DFT results

| Formula | Symmetry | System | Functional | Result |
|---|---|---|---|---|
| monoclinic WSSe | No. 8 | 2D slab, 2-layer | PBE+D3(BJ) | mean NN distance 2.449 angstrom; height difference Δz between the highest and lowest atoms 9.720 angstrom; mean interlayer distance 6.277 angstrom |
| triclinic NbMoWS6 | No. 1 | 2D slab, 2-layer | PBE+D3(BJ) | vacuum work function 5.9 eV |
| tetragonal Mg2SnSiN4 | No. 82 | Va(Si)^0 center, 40-atom host supercell | PBEsol | theoretical largest eigenvalue gap in the neighborhood of the Fermi level 0.956 eV; theoretical gap between the highest occupied and lowest unoccupied levels 0.078 eV |
| Y2GeI2 | R-3m | sheet, 3 layers | PBE+D3(BJ) | conduction band minimum below the vacuum level 4.4 eV |